Computed values

Calculations on Ga3ScO6 in R-3 with r²SCAN+D3(BJ) yield an ε(0) of 40. Calculations on In3Ga2AlP6 in Pmm2 with PET-OMat-S (machine-learned potential) yield a Voigt–Reuss–Hill shear modulus of 38.21 GPa, an E_Hill of 96.42 GPa, a Poisson's ratio (Voigt–Reuss–Hill average) of 0.262, an empirical Vickers hardness estimate of 5.769 GPa, a longitudinal sound velocity vl (polycrystalline) of 5.374 km/s and a vt (polycrystal) of 3.052 km/s. Calculations on SrMgCu2Ga2 in P-3m1 with DFT (PBEsol) yield an electronic density of states near the Fermi level (within about 0.2 eV) of 0.391 states/eV per atom, a directionally averaged bare plasma frequency of 5.332 eV, a bare in-plane plasma frequency ωp,ab of 6.367 eV, an ωp ∥ c of 2.058 eV, a directionally averaged resistivity–mean free path product of 13.39 10⁻¹⁶ Ω m² and an ab-plane ρ × λ of 9.669 10⁻¹⁶ Ω m². Calculations on MgPtCuPb in F4̄3m, No. 216 with DFT (r2SCAN) yield a softest optical mode frequency at q = 0 (negative if unstable) of 62.80 1/cm. With DFT (r2SCAN), we obtain for pyrite-type GeN₂ in Pa3̄, No. 205 (external pressure of 5 GPa) an ε(0) of 14. With hybrid DFT (HSE06), we obtain for Sr7CaAs4 in R3m (remark: without LO-TO splitting) an ω_max(Γ) of 182 1/cm. With DFT (r2SCAN), we obtain for YZnGa2 in P4/mmm a cell parameter a of 4.243 Å, a c-axis lattice parameter of 4.175 Å, a theoretical density of 6.490 g cm⁻³ and an avg. NN distance rNN of 2.976 Å. With GFN1-xTB (tight binding), we obtain for GeSi₂C₃ in Cm, No. 8 (-1% biaxial strain parallel to (001)) a V/N of 12 Å^3/atom. Calculations on CuAu-I ordered InGaAs2 in P-4m2 with WC (remark: doubtful: it includes the strain energy of another functional's geometry) yield a relative energy E_rel (reference: P3m1 structure) of -18.61 meV atom⁻¹. Calculations on Sr₂PtAl in R3m, No. 160 (uniaxially strained by -2% along [112̄0]) with BEEF-vdW yield an electronic density of states near the Fermi level (within about 0.2 eV) of 0.846 states/eV per atom, an average Fermi velocity of 4.064 10⁵ m/s, a strain-induced change in total energy of 0.756 meV atom⁻¹ and an applied uniaxial stress (σ > 0 for tension) of -0.312 GPa. Calculations on Pd₄InGaAl₄ in C2/m, No. 12 (uniaxially strained by -1% along [001]) with CHGNet 0.3.0 (machine-learned potential) (remark: doubtful: it relaxed to a cell whose proportions differ from the given one's by over 8%; without LO-TO splitting) yield an ω_max(Γ) of 240 1/cm. Calculations on Sn3PbGe4Si4 in P1 with vdW-DF2 (remark: doubtful: it includes the strain energy of another functional's geometry) yield an energy of mixing ΔE_mix (reference states: SnGeSi and PbGeSi, both in space group C2/m) of 6.378 meV atom⁻¹. Calculations on CoPtSi4 in P4/mmm (at 6 GPa) with LAK yield a computed band gap Eg of 0.0 eV. In the lab, SiF4 (I-43m) shows a = 5.42 Å (cubic). Calculations on silicon tetrafluoride in I4̄3m, No. 217 with HSE06+D3 (remark: doubtful: two programs disagree under rVV10) yield a cell parameter a of 5.424 Å. With PET-MAD-S 1.6 (machine-learned potential), we obtain for Tl₂CdSnTe₃Se in Cm, No. 8 an enthalpy of formation of -0.3 eV atom⁻¹. With DFT (r2SCAN), we obtain for MoSi in P4/nmm (remark: without LO-TO splitting) an ω_max(Γ) of 385 1/cm.